DFT results

Task: estimate the r2SCAN+rVV10 result for Cu impurity at the coincidence-matched Ir(111)/bilayer-graphene heterointerface (one solute atom per 0.83 nm², matched at 13:16 surface cells, rotated by 13.9°, graphene strained by -0.5% and -0.5%) (remark: not checked against measurements; an idealized interface, with no sites tried inside the graphene).
Answer: solute segregation energy to the free Ir fracture surface relative to a substitutional site in bulk Ir (negative if bound) -0.38 eV